r2SCAN+rVV10 predicts that NdSb (100) on a CuInO₂ (011̄2) substrate has a shortest film–substrate distance of 2.50 Å and an interface dipole Δ of -0.198 eV.